Computed values

With vdW-DF2, we obtain for AlMe2(OiPr) adsorbed on bare Cu(111) (coverage 0.67 per nm², intact) a shortest O-Cu bond length between adsorbate and surface of 2.15 Å.